Simulation summary

* InGaZnO₄ in the amorphous state, In atom (neighbours O at 2.04, 2.07, 2.12, 2.14 and 2.20 Å; nearest metal Ga at 3.15 Å; 3.76 Å from the defect) at an O vacancy holding one H (charge 0; as H on metal; the missing O was bonded to 1 In, 2 Ga and 1 Zn; nearest metals Ga at 1.8 Å, Zn at 2.1 Å, In at 2.3 Å, Ga at 2.4 Å and In at 3.3 Å): DFT (r2SCAN) (remark: not checked against measurements; a learned potential made the glass; it may ionize in a larger cell; this method's Ga and In couplings were 30 to 70% too small in two measured radicals; the isotropic part lacks core polarization; this form is never the stable one in HSE06) ¹¹⁵In Fermi contact hyperfine coupling 120 MHz, ¹¹⁵In hyperfine coupling tensor principal component (smallest in magnitude) 117 MHz, ¹¹⁵In HFCC (intermediate-magnitude principal component) 118 MHz, principal ¹¹⁵In hyperfine coupling constant of greatest magnitude 125 MHz